First-principles data

alpha-GaN, N interstitial, N↑ − N↓ equivalent to 2 μB at q = +1 and 1 μB at q = 0 by DD-r2SCAN + one-dimensional multiphonon theory with HSE06 coupling (remark: from an extrapolated curve; depends on where the coupling is taken; such values missed their lab check badly, and real capture can be far faster) => direct nonradiative multiphonon hole capture cross section at T = 300 K, initial charge state 0 1e-19 cm²
4H-SiC (P63mc), interstitial N, net spin 1 μB at charge 0 and 0 μB at charge -1, in a metastable form at charge -1 by HISS + one-dimensional multiphonon theory with HSE06 coupling (remark: from an extrapolated curve; other routes probably dominate; such values missed their lab check badly, and real capture can be far faster) => direct nonradiative multiphonon hole capture cross section at T = 300 K, initial charge state -1 5.2e-21 cm²
zinc-blende GaAs, vanadium substitutional on Ga, N↑ − N↓ equivalent to 2 μB at q = 0 and 3 μB at q = -1 by HSE06 + one-dimensional multiphonon theory (remark: from an extrapolated curve; such values missed their lab check badly, and real capture can be far faster) => electron-capture cross section of the 0 charge state at 300 K, direct multiphonon process 1.5e-15 cm², electron-capture cross section of the 0 charge state at 150 K, direct multiphonon process 2.8e-15 cm², electron-capture cross section of the 0 charge state at 450 K, direct multiphonon process 1e-15 cm², electron capture coefficient C$_n$ at 300 K by direct multiphonon capture, initial charge state 0 7e-08 cm³/s, thermal activation energy of σ$_n$ near 300 K, electron capture at q = 0 -0.02 eV
m-HfO$_2$, Re substitutional on Hf, N↑ − N↓ equivalent to 2 μB at q = +1 and 3 μB at q = 0 by HSE06 + one-dimensional multiphonon theory (remark: a lower electronic state was found; the host also self-traps holes; from an extrapolated curve; depends on where the coupling is taken; such values missed their lab check badly, and real capture can be far faster) => direct nonradiative multiphonon hole capture cross section at T = 300 K, initial charge state 0 2.4e-21 cm², direct nonradiative multiphonon hole capture cross section at T = 150 K, initial charge state 0 2e-22 cm², direct nonradiative multiphonon hole capture cross section at T = 450 K, initial charge state 0 2.5e-20 cm², hole capture coefficient C$_p$ at 300 K by direct multiphonon capture, initial charge state 0 1.6e-14 cm³/s, E$_a$ of the hole-capture cross-section σ$_p$(T) around 300 K (initial charge state q = 0) 0.13 eV
diamond-cubic Ge (Fd-3m), Ir on Ge's site, net spin 0 μB at charge +1 and 1 μB at charge 0 by HSE06 + one-dimensional multiphonon theory (remark: the carrier changes its orbital on the way; other routes probably dominate; such values missed their lab check badly, and real capture can be far faster) => direct nonradiative multiphonon hole capture cross section at T = 300 K, initial charge state 0 5.3e-16 cm², direct nonradiative multiphonon hole capture cross section at T = 150 K, initial charge state 0 3.2e-17 cm², direct nonradiative multiphonon hole capture cross section at T = 450 K, initial charge state 0 1.6e-15 cm², hole capture coefficient C$_p$ at 300 K by direct multiphonon capture, initial charge state 0 1e-08 cm³/s, E$_a$ of the hole-capture cross-section σ$_p$(T) around 300 K (initial charge state q = 0) 0.09 eV
2H-AlN, Sn substitutional on Al, N↑ − N↓ equivalent to 1 μB at q = 0 and 0 μB at q = -1 by HISS + one-dimensional multiphonon theory with HSE06 coupling (remark: one charge is never the lowest (negative U); one vibration describes it poorly; near or past the s-wave limit, so it only shows fast capture; such values missed their lab check badly, and real capture can be far faster) => electron-capture cross section of the 0 charge state at 300 K, direct multiphonon process 1.8e-13 cm²
beta-Ga2O3 (C2/m), vacancy of O next to a vacancy of O, on the O site with 3 Ga neighbours at a mean 1.91 Å and the O site with 4 Ga neighbours at a mean 2.01 Å, net spin 1 μB at charge +3 and 0 μB at charge +2, in a metastable form at charge +2 by HISS + one-dimensional multiphonon theory with HSE06 coupling (remark: one charge is never the lowest (negative U); the pair isn't bound at some charges; other routes probably dominate; such values missed their lab check badly, and real capture can be far faster) => electron-capture cross section of the +3 charge state at 300 K, direct multiphonon process 4e-18 cm²
α-Al$_2$O$_3$ (R$\bar{3}$c, no. 167), Ga substitutional on Al, N↑ − N↓ equivalent to 0 μB at q = 0 and 1 μB at q = -1 by DD-r2SCAN + one-dimensional multiphonon theory with HSE06 coupling (remark: one charge is never the lowest (negative U); from an extrapolated curve; such values missed their lab check badly, and real capture can be far faster) => electron-capture cross section of the 0 charge state at 300 K, direct multiphonon process 7.9e-15 cm²
monoclinic ZrO$_2$, Hg substitutional on Zr, N↑ − N↓ equivalent to 1 μB at q = +1 and 0 μB at q = 0, higher-lying local minimum at q = +1 by HSE06 + one-dimensional multiphonon theory (remark: the host also self-traps holes; from an extrapolated curve; such values missed their lab check badly, and real capture can be far faster) => direct nonradiative multiphonon hole capture cross section at T = 300 K, initial charge state 0 5.7e-15 cm², direct nonradiative multiphonon hole capture cross section at T = 150 K, initial charge state 0 8.5e-15 cm², direct nonradiative multiphonon hole capture cross section at T = 450 K, initial charge state 0 4.3e-15 cm², hole capture coefficient C$_p$ at 300 K by direct multiphonon capture, initial charge state 0 3.6e-08 cm³/s, E$_a$ of the hole-capture cross-section σ$_p$(T) around 300 K (initial charge state q = 0) -0.02 eV
β-Si3N4 (P63/m), N on Si's site, net spin 1 μB at charge -2 and 0 μB at charge -3 by r2SCAN + one-dimensional multiphonon theory with HSE06 coupling (remark: the carrier changes its orbital on the way; the repulsion is overstated; such values missed their lab check badly, and real capture can be far faster) => electron-capture cross section of the -2 charge state at 300 K, direct multiphonon process 2.7e-19 cm²
wurtzite ZnO (P6$_3$mc, no. 186), vacant O site neighboring a vacant O site, N↑ − N↓ equivalent to 1 μB at q = +3 and 0 μB at q = +2 by HSE06 + one-dimensional multiphonon theory (remark: one charge is never the lowest (negative U); the pair isn't bound at some charges; the repulsion is overstated; depends on where the coupling is taken; such values missed their lab check badly, and real capture can be far faster) => direct nonradiative multiphonon hole capture cross section at T = 300 K, initial charge state +2 2.6e-23 cm², direct nonradiative multiphonon hole capture cross section at T = 450 K, initial charge state +2 3.5e-22 cm², hole capture coefficient C$_p$ at 300 K by direct multiphonon capture, initial charge state +2 2.3e-16 cm³/s, E$_a$ of the hole-capture cross-section σ$_p$(T) around 300 K (initial charge state q = +2) 0.19 eV
InGaZnO4 (P2/m), vacancy of O, with its cations ordered, on the O site with 3 In + 1 Zn neighbours at a mean 2.12 Å, net spin 1 μB at charge +1 and 0 μB at charge 0, in a metastable form at charge 0 by HSE06 + one-dimensional multiphonon theory (remark: one charge is never the lowest (negative U); one vibration describes it poorly; near or past the s-wave limit, so it only shows fast capture; such values missed their lab check badly, and real capture can be far faster) => electron-capture cross section of the +1 charge state at 300 K, direct multiphonon process 1.6e-12 cm², electron-capture cross section of the +1 charge state at 150 K, direct multiphonon process 2.4e-12 cm², electron-capture cross section of the +1 charge state at 450 K, direct multiphonon process 1.2e-12 cm², electron capture coefficient C$_n$ at 300 K by direct multiphonon capture, initial charge state +1 3.7e-05 cm³/s, thermal activation energy of σ$_n$ near 300 K, electron capture at q = +1 -0.01 eV
diamond cubic Si (Fd$\bar{3}$m, no. 227), substitutional Mo atom, N↑ − N↓ equivalent to 2 μB at q = 0 and 1 μB at q = -1 by HSE06 + one-dimensional multiphonon theory (remark: such values missed their lab check badly, and real capture can be far faster) => electron-capture cross section of the 0 charge state at 300 K, direct multiphonon process 1.3e-15 cm², electron-capture cross section of the 0 charge state at 150 K, direct multiphonon process 2.2e-15 cm², electron-capture cross section of the 0 charge state at 450 K, direct multiphonon process 9e-16 cm², electron capture coefficient C$_n$ at 300 K by direct multiphonon capture, initial charge state 0 2.7e-08 cm³/s, thermal activation energy of σ$_n$ near 300 K, electron capture at q = 0 -0.02 eV
sinoite (Si$_2$N$_2$O), Sn substitutional on Si, N↑ − N↓ equivalent to 1 μB at q = -1 and 0 μB at q = -2 by HISS + one-dimensional multiphonon theory with HSE06 coupling (remark: one charge is never the lowest (negative U); one vibration describes it poorly; such values missed their lab check badly, and real capture can be far faster) => electron-capture cross section of the -1 charge state at 300 K, direct multiphonon process 3.2e-18 cm²
quartz (SiO$_2$) (P3$_2$21, no. 154), interstitial H, N↑ − N↓ equivalent to 1 μB at q = 0 and 0 μB at q = -1 by HISS + one-dimensional multiphonon theory with HSE06 coupling (remark: one charge is never the lowest (negative U); one vibration describes it poorly; near or past the s-wave limit, so it only shows fast capture; depends on where the coupling is taken; such values missed their lab check badly, and real capture can be far faster) => electron-capture cross section of the 0 charge state at 300 K, direct multiphonon process 1.9e-14 cm²
cubic diamond (C), substitutional Hf atom, N↑ − N↓ equivalent to 1 μB at q = +1 and 0 μB at q = 0 by r2SCAN + one-dimensional multiphonon theory with HSE06 coupling (remark: the carrier changes its orbital on the way; from an extrapolated curve; such values missed their lab check badly, and real capture can be far faster) => direct nonradiative multiphonon hole capture cross section at T = 300 K, initial charge state 0 1.1e-14 cm²
zircon-type HfSiO$_4$, vacant Hf site, N↑ − N↓ equivalent to 1 μB at q = -1 and 0 μB at q = -2 by r2SCAN + one-dimensional multiphonon theory with HSE06 coupling (remark: one charge is never the lowest (negative U); from an extrapolated curve; near or past the s-wave limit, so it only shows fast capture; such values missed their lab check badly, and real capture can be far faster) => direct nonradiative multiphonon hole capture cross section at T = 300 K, initial charge state -2 4.8e-13 cm²